Calculated properties

[rev-vdW-DF2] SnGe2Si5 (space group P3m1), -0.8% biaxial strain in the (0001) plane: mean atomic volume = 22.5 Å³ per atom